HSE06 gives In3AsTe3 (Cm) (carriers: both) a min[E_CB2(k) − E_CB1(k)] for k near the CBM (HSE06, up to 5 eV) of 0.92 eV, a HSE06 hole effective mass along the lightest direction of 0.16 m0, a maximum effective mass of holes over all directions with the HSE06 hybrid functional of 3.00 m0, an assured hole density-of-states effective mass (HSE06) of 0.48 m0, a valence-band Nv*K* at the HSE06 level of 1.5 and an assured HSE06 complexity factor for holes of 1.5.
HSE06 gives indium titanate (Pnma, no. 62) a min[E_CB2(k) − E_CB1(k)] for k near the CBM (HSE06, up to 5 eV) of 0.79 eV.
HSE06 predicts that Mg2SnO4 (Pbam) has a min[E_CB2(k) − E_CB1(k)] for k near the CBM (HSE06, up to 5 eV) of 2.06 eV.
HSE06 predicts that pyroxene-type GaBiO3 has a min[E_CB2(k) − E_CB1(k)] for k near the CBM (HSE06, up to 5 eV) of 1.45 eV.
HSE06 gives calcium metavanadate (C2/m, no. 12) a min[E_CB2(k) − E_CB1(k)] for k near the CBM (HSE06, up to 5 eV) of 0.01 eV.
HSE06 predicts that Ga3SiCN3 (Pm, no. 6) has a min[E_CB2(k) − E_CB1(k)] for k near the CBM (HSE06, up to 5 eV) of 1.60 eV.
HSE06 gives Y3WO7 (C2221) (remark: without spin-orbit coupling) a min[E_CB2(k) − E_CB1(k)] for k near the CBM (HSE06, up to 5 eV) of 0.54 eV.
HSE06 gives Sc6TeO12 (R-3) a min[E_CB2(k) − E_CB1(k)] for k near the CBM (HSE06, up to 5 eV) of 0.93 eV.
HSE06 predicts that yttrium scandium oxide (YSc3O6) (Ia-3, no. 206) (carriers: electrons) has a min[E_CB2(k) − E_CB1(k)] for k near the CBM (HSE06, up to 5 eV) of 0.60 eV.
HSE06 predicts that Ba3In2WO9 (P-3m1) has a min[E_CB2(k) − E_CB1(k)] for k near the CBM (HSE06, up to 5 eV) of 0.14 eV.
HSE06 gives indium tantalum oxide (InTa7O19) (P-6c2, no. 188) a min[E_CB2(k) − E_CB1(k)] for k near the CBM (HSE06, up to 5 eV) of 0.00 eV.
HSE06 gives Zr3SiO8 (I-42m, no. 121) a min[E_CB2(k) − E_CB1(k)] for k near the CBM (HSE06, up to 5 eV) of 0.00 eV.